First-principles data

PBE gives Zn4Te3S [P-43m] a hole conductivity effective mass (directional harmonic mean) of 0.216 m₀.